DFT results

KNaMgP (space group #129) | r²SCAN+rVV10 | enthalpy of formation -0.57 eV atom⁻¹
Tl4BaV2O8 (space group Cmc21) | DFT-r2SCAN | enthalpy of formation -2.08 eV atom⁻¹
fluorite-type CoF2 | derived from r²SCAN+U and from harmonic phonons (PBEsol) | PBEsol harmonic phonon heat capacity per unit volume at 298 K 3.47 MJ/(m³·K)
ZrSeS2 (space group Pm), carriers: electrons | derived from a calculation of masses (PBEsol's bands fitted to HSE06's, with spin-orbit coupling) | limited electron m*_DOS (HSE06) 0.44 mₑ
In3SbTe3 (space group #160), temperature: 300, bands: hse06, carriers: holes, doping: 19 | strained cells' levels (r²SCAN, without spin-orbit coupling) | hole deformation potential 2.2 eV
BiI2Br (space group Pnma) | r²SCAN+D4 | electron DOS mass 1.20 mₑ | smallest vertical gap to the next band up among states near the conduction band edge 0.00 eV | electron effective mass in the lightest direction 0.25 mₑ | largest principal value of the conduction-band effective mass tensor 2.06 mₑ | energy of the next band above the CBM at the same k-point, relative to the CBM 0.08 eV | hole DOS mass 3.79 mₑ
TlGaAs2 (space group #122) | r²SCAN+rVV10 | mass per unit volume 6.77 g/cm^3 | energy above the convex hull of competing phases 57 meV atom⁻¹ | cohesive energy (E_coh) 3.04 eV atom⁻¹ | density of states at the Fermi energy 0.00 per eV per atom
NaMgF3 (space group #161) | a learned potential, harmonic, on a structure that the potential relaxed and DFT didn't | lowest Γ-point optical phonon frequency from a machine-learned potential (negative if imaginary) 95 cm^-1 | maximum phonon frequency at Γ from a machine-learned interatomic potential (no NAC) 517 cm^-1 | phonon ω_min over cell-doubling q (ML potential, < 0 if imaginary) 89 cm^-1 | imaginary soft-mode frequency from an ML potential (most negative value, 0 if none) 0 cm^-1 | highest phonon wavenumber calculated with a machine-learning force field 603 cm^-1 | ⟨ωph⟩ (ML potential) 285 cm^-1
NbSe2Br2 (space group C2/m) | Boltzmann equation in r²SCAN+rVV10 | directionally averaged lattice thermal conductivity κL at 300 K from the r2SCAN phonon BTE 3.60 W/mK | 300 K lattice thermal conductivity (LTC) in the lowest-κ direction from r2SCAN Boltzmann transport calculations 0.80 W/mK | off-diagonal share of the lattice thermal conductivity at 300 K from r2SCAN Boltzmann transport 2 % | mean relative phonon linewidth at 300 K (dispersion-corrected r2SCAN) 1.5 % | κL,max/κL,min (r2SCAN+vdW, 300 K) 7.6
MoSe2 (space group #157) | r²SCAN+rVV10 | V/N 21.0 Å³ per atom
Zr3Zn (space group P4/mmm) | PBEsol with the coupling to phonons | linear specific heat coefficient 16.97 mJ/(mol K²)
Rb2Sb4O7 (space group P-1) | DFT-r2SCAN | electron DOS mass 1.20 mₑ | electron effective mass in the lightest direction 0.46 mₑ | largest principal value of the conduction-band effective mass tensor 2.94 mₑ | energy of the next band above the CBM at the same k-point, relative to the CBM 0.73 eV | hole DOS mass 5.10 mₑ | minimum eigenvalue of the hole effective-mass tensor 2.36 mₑ
Zr3Pd4As4 (space group #121) | r²SCAN+rVV10 | enthalpy of formation -0.80 eV atom⁻¹
GaSn8Ge (space group #82) | DFT-PBEsol | mean linear thermal expansion coefficient at 300 K (full QHA, PBEsol) 5.9 10⁻⁶/K | degree of compensation of positive thermal expansion by NTE modes at T = 300 K, calculated with PBEsol 39 %
Zr5ZnSn3 (space group P63/mcm) | DFT-r2SCAN | mass per unit volume 7.60 g/cm^3 | energy above the convex hull of competing phases -49 meV atom⁻¹ | cohesive energy (E_coh) 5.06 eV atom⁻¹ | density of states at the Fermi energy 0.67 per eV per atom
Rb2Li2HfSe4 (space group P42/mcm) | DFT-r2SCAN | V/N 30.0 Å³ per atom
NaSr3TaO6 (space group #167) | DFT-r2SCAN (remark: without LO-TO splitting) | top zone-centre optical mode 724 cm^-1
LiZnVO4 (space group #7) | GW (G0W0@r²SCAN) | calculated bandgap 5.72 eV
TiMo2NiB3 (space group Cmcm) | r²SCAN+rVV10 | mass per unit volume 7.73 g/cm^3 | energy above the convex hull of competing phases 25 meV atom⁻¹ | cohesive energy (E_coh) 6.49 eV atom⁻¹ | density of states at the Fermi energy 0.46 per eV per atom
Cu2S (space group #225) | a learned potential, quasi-harmonic to first order, on a structure that the potential relaxed and DFT didn't | mean linear thermal expansivity at 300 K calculated with a machine-learned force field (MLFF) 27.3 10⁻⁶/K | thermodynamic Grüneisen parameter at 300 K computed with a machine-learned interatomic potential 3.01 | (∂P/∂T)_V at 300 K from a machine-learned interatomic potential 8.32 MPa/K | αa(300 K) from a machine-learned interatomic potential 27.3 10⁻⁶/K | linear thermal expansivity parallel to b at T = 300 K (machine-learned force field) 27.3 10⁻⁶/K | thermal expansion coefficient along the c axis at 300 K from a machine-learned potential 27.3 10⁻⁶/K
CoNiP (space group #129) | DFT-r2SCAN | enthalpy of formation -0.47 eV atom⁻¹
PbUO4 (space group #166) | r²SCAN+rVV10 | minimum optical phonon frequency at q = 0 72 cm^-1 | maximum zone-center phonon frequency with LO-TO splitting 697 cm^-1
InBr3 (space group C2/m) | r²SCAN+rVV10 with independent particles and HSE06's gap, at long wavelengths | independent-particle birefringence Δn in the long-wavelength limit 0.025 | static refractive index in the independent-particle approximation 2.00
NaAuIn2 (space group #63) | DFT-r2SCAN | V/N 23.1 Å³ per atom
Mg4GeS5 (space group #79) | DFT-r2SCAN | calculated smallest direct band-gap energy Eg,dir 2.03 eV
LiLuPd2 (space group P4/mmm) | DFT-r2SCAN | energy above the convex hull of competing phases 10 meV atom⁻¹ | density of states at the Fermi energy 0.23 per eV per atom
LiTb3SnTe3 (space group #221), temperature: 300, doping: 20 | r²SCAN with spin-orbit coupling | inertial (conductivity) effective mass at 300 K with 10²⁰ electrons/cm³ 0.17 mₑ | p-type conductivity mass at 300 K and a doping level of 10²⁰ cm⁻³ 0.25 mₑ
NbPdGe (space group #62) | r²SCAN, from the Fermi surface | mean free-carrier plasma frequency ωpl 2.72 eV
PbTaSeS (space group #156) | DFT-r2SCAN | mass per unit volume 8.94 g/cm^3 | energy above the convex hull of competing phases 5 meV atom⁻¹ | cohesive energy (E_coh) 4.95 eV atom⁻¹ | density of states at the Fermi energy 0.37 per eV per atom
InRhF6 (space group #148) | G0W0@r²SCAN (with r²SCAN's spin-orbit coupling added) | calculated G0W0+SOC direct band gap 5.13 eV | smallest vertical gap minus band gap by single-shot GW including spin-orbit effects 0.06 eV
SrPtSb-type BaPtAs | the learned potential PET-MAD, at its own relaxed structure and not DFT's | MLIP-relaxed volume 25.97 Å³ per atom | formation energy from a machine learning potential at its own optimized geometries -1.147 eV atom⁻¹ | ML-potential decomposition energy (negative if stable, all structures relaxed with the same potential) 28 meV atom⁻¹
GaSb(PO4)2 (space group #1) | DFT-r2SCAN | V/N 14.7 Å³ per atom